crystal, case, theory, remark, total cross section for ionization by electron impact at 200 eV [Å²], total cross section for ionization by electron impact at 500 eV [Å²], total cross section for ionization by electron impact at 1000 eV [Å²]
gaseous SiF3(OCH2CF3), "name: trifluoro(2,2,2-trifluoroethoxy)silane", binary-encounter-Bethe (BEB) theory on G0W0 levels//ωB97X-D3(BJ), not checked against measurements, 12.7, 8.37, 5.32